PBE+D3(BJ) gives WSTe [R3m] (+1% biaxial strain in the (0001) plane, other dimensions held) a strain energy per atom of 2.773 meV/atom and an avg. in-plane stress (+ = tension) of 2.211 GPa.
DFT (PBEsol) gives Zn2InAlO5 [P63/mmc] (+1% biaxial strain in the (0001) plane) a strain energy per atom of 1.851 meV/atom and an avg. in-plane stress (+ = tension) of 2.630 GPa.